Calculated properties

r²SCAN gives GaP (gallium monophosphide) (P4$_2$/mnm) a constant-volume specific heat capacity at 298 K of 0.433 J/g·K. r²SCAN gives CaAl$_2$S$_4$ (calcium thioaluminate) (Fddd) a constant-volume specific heat capacity at 298 K of 0.675 J/g·K. r2SCAN+U gives beta-cobalt sulphate a constant-volume specific heat capacity at 298 K of 0.626 J/g·K. r²SCAN predicts that Zr$_3$Ni$_4$Bi$_4$ (I$\bar{4}$2m) has a constant-volume specific heat capacity at 298 K of 0.194 J/g·K. r²SCAN gives Nd$_3$MnGaS$_7$ (P6$_3$) a constant-volume specific heat capacity at 298 K of 0.352 J/g·K. r2SCAN+rVV10 predicts that In$_3$SeF$_7$ (P3m1) has a constant-volume specific heat capacity at 298 K of 0.431 J/g·K. r2SCAN+rVV10 gives HIO$_3$ (hydrogen iodate) (P2$_1$2$_1$2$_1$) a constant-volume specific heat capacity at 298 K of 0.470 J/g·K. r2SCAN+U predicts that orthopyroxene-type cobalt(II) metasilicate has a constant-volume specific heat capacity at 298 K of 0.620 J/g·K. r2SCAN+rVV10 gives BaMnSe$_2$ (P2$_1$/c) a constant-volume specific heat capacity at 298 K of 0.275 J/g·K. r²SCAN predicts that ScGa7N8 (Cm) has a constant-volume specific heat capacity at 298 K of 0.439 J/g·K. r²SCAN gives K$_2$AgF$_4$ (potassium tetrafluoroargentate(II)) (P2$_1$/c) a constant-volume specific heat capacity at 298 K of 0.610 J/g·K. r2SCAN+rVV10 gives Sr$_2$GaAlSe$_5$ (Cmc2$_1$) a constant-volume specific heat capacity at 298 K of 0.320 J/g·K.